[r²SCAN+rVV10] rhombohedral Y2Zr4C5ClF (R3m): shear modulus μ = 73 GPa, elastic modulus (E) = 178 GPa
[r²SCAN+rVV10] cubic thorium(II) oxide (Fm-3m): shear modulus μ = 86 GPa, elastic modulus (E) = 222 GPa
[r2SCAN] pyrite-type palladium diselenide: shear modulus μ = 13 GPa, elastic modulus (E) = 38 GPa
[r²SCAN+rVV10] monoclinic Sc6AsSe5 (C2/m): shear modulus μ = 49 GPa, elastic modulus (E) = 125 GPa